{"compound": "rearranged form of amorphous Si3N4 with F and NH", "system": "A = 1.16 nm² per surface cell", "method": "HSE06//r2SCAN+rVV10", "remark": "one patch of a glass that a learned potential made", "valence band edge of the top half of the slab, referenced to the vacuum level [eV]": -7.28, "conduction band minimum of the slab's upper half relative to vacuum [eV]": -1.95}
{"compound": "methylated amorphous SiO2 with 2.8 Si-CH3/nm² and 1.4 OH/nm² (model of SiOCH)", "system": "Mo(CO)6 adsorbed, 1.45 nm² supercell, gas pressure 10 Pa", "method": "transition-state theory on optB88-vdW//r2SCAN+rVV10", "remark": "not checked against measurements; one patch of a glass that a learned potential made; the slab may have a lower form", "log10 θeq of the intact molecule at 250 °C, neglecting reactions": -6.6}
{"compound": "adsorbed GeH4 on amorphous InGaZnO4 at an OH coverage of 6.9 groups per nm²", "system": "molecularly adsorbed at 0.86 per nm²", "method": "r2SCAN+rVV10", "remark": "one small patch, and a learned potential made the glass; the surface is metastable, as it has a lower form", "Q_Bader(adsorbate), net [e]": 0.02, "shift in the local vacuum level above the surface upon adsorption [eV]": -0.04}
{"compound": "gaseous Sb(SiH3)2", "system": "name: bis(silyl)antimony", "method": "binary-encounter-Bethe (BEB) theory on Hartree-Fock orbitals with an ωB97M-V threshold", "remark": "not checked against measurements", "total electron-impact ionization cross section at 10 eV [Å²]": 0.491, "total electron-impact ionization cross section at 12 eV [Å²]": 1.71, "total electron-impact ionization cross section at 15 eV [Å²]": 3.87, "total electron-impact ionization cross section at 20 eV [Å²]": 7.41, "total electron-impact ionization cross section at 30 eV [Å²]": 11.7, "total electron-impact ionization cross section at 50 eV [Å²]": 14.0}
{"compound": "thermal ALD of Rh on Rh(111) from Rh(hfac)(CO)2, then Si2H6", "system": "doses: 10 Pa for 2 s then 100 Pa for 10 s, with 5 s purges, hfac: hexafluoroacetylacetonate", "method": "a mean-field microkinetic model on rev-vdW-DF2 (worse than guessing on published processes)", "remark": "this model missed its lab check; the model has no sink for the precursor's carbon, so any that stays limits growth; no growth of Rh, with solid Si favoured; that may be false, as this functional puts deposition too far uphill", "net number of Rh atoms deposited per unit area per cycle at 200 °C [atoms/nm²]": 0.00, "net number of Rh atoms deposited per unit area per cycle at 300 °C [atoms/nm²]": 0.00, "net number of Rh atoms deposited per unit area per cycle at 400 °C [atoms/nm²]": 0.00}
{"compound": "monoclinic HfO2", "space_group": "P21/c", "system": "lanthanum-for-hafnium substitution neighboring the hydrogen interstitial, charge +1, spin 1/2, about C1 symmetry, nucleus: Hf with 7 O at 2.02 to 2.28 Å, 3.91 Å from the atom with the most spin", "method": "DFT-HSE06", "site spin magnetisation (Voronoi-cell integration) [electrons]": 0.005, "p-orbital spin population in the atom's PAW sphere [electrons]": 0.002, "d-orbital spin population in the atom's PAW sphere [electrons]": 0.002}
{"compound": "gaseous GeOCl", "system": "name: chlorooxogermanium", "method": "binary-encounter-Bethe (BEB) theory on Hartree-Fock orbitals with an ωB97M-V threshold", "remark": "not checked against measurements; its ionization threshold is unsure", "Maxwellian electron-impact ionization rate coefficient at Te = 2 eV [m³/s]": 1.4e-16, "Maxwellian electron-impact ionization rate coefficient at Te = 3 eV [m³/s]": 1.3e-15, "Maxwellian electron-impact ionization rate coefficient at Te = 5 eV [m³/s]": 9.1e-15, "Maxwellian electron-impact ionization rate coefficient at Te = 10 eV [m³/s]": 4.9e-14}
{"compound": "B2 BeRh", "system": "single-crystalline, (110) top surface, I ∥ [001], specularity parameter p = 0 at all surfaces", "method": "r2SCAN + a Boltzmann size-effect model", "remark": "not checked against measurements; its bulk resistivity comes from a calculation that missed its lab check", "film resistivity ρ at t = 5 nm, T = 295 K [μΩ cm]": 10.7, "film resistivity ρ at t = 10 nm, T = 295 K [μΩ cm]": 8.42, "film resistivity ρ at t = 20 nm, T = 295 K [μΩ cm]": 7.17}
{"compound": "hexagonal GaN", "space_group": "P63mc", "system": "WZ, isotropic in-plane tensile strain in (10-10), out-of-plane σzz = 0", "method": "DFT-r2SCAN", "lowest normal-mode frequency of a small supercell at biaxial strain ε = 8% (centre-of-mass translations omitted, negative for an unstable mode) [THz]": 3.05, "lowest normal-mode frequency of a small supercell at biaxial strain ε = 12% (centre-of-mass translations omitted, negative for an unstable mode) [THz]": 2.92}
{"compound": "third transition state in the aqueous cleavage of the Ge-Si bond of Ge(SiH3)(OH)2-SiH3 (a cluster model of SiGe) by F⁻", "system": "2 further explicit waters, etchant at 1 mol/L, associative path; at this point: H transfer", "method": "ωB97M-V/SMD//B3LYP-D4", "partial charge on the central Ge from IAO population analysis [e]": 1.34, "net atomic charge of the leaving Si from IAO population analysis [e]": -0.04}
{"compound": "a-SiCN:H with 39 at.% H (modeled as Si36N22C28H54)", "system": "one H2O molecule, most favorable site in one cell, center to nearest glass atom 2.17 Å before insertion, shortest contact after insertion 1.88 Å for H–N, no thermal motion", "method": "r2SCAN+rVV10", "remark": "the glass is a bond-switching model; for the intact gas, which may also react with the glass", "highest harmonic vibrational wavenumber of the guest in the rigid glass [1/cm]": 3810, "rigid-host harmonic frequency ω of guest mode 2 (in descending order of frequency) [1/cm]": 3290, "3rd highest harmonic frequency of the guest (host atoms fixed) [1/cm]": 1600, "4th highest harmonic normal-mode frequency of the gas species with the glass network fixed [1/cm]": 730, "5th highest harmonic normal-mode frequency of the gas species with the glass network fixed [1/cm]": 520, "6th highest harmonic normal-mode frequency of the gas species with the glass network fixed [1/cm]": 260}
{"compound": "beta-Ga2O3", "space_group": "C2/m", "system": "lanthanum-for-gallium substitution, Wyckoff position 4i, 6-fold coordinated by O, average bond length 2.00 Å", "method": "r2SCAN with HSE06 band edges", "single stable charge state of the dopant [e]": 0.00}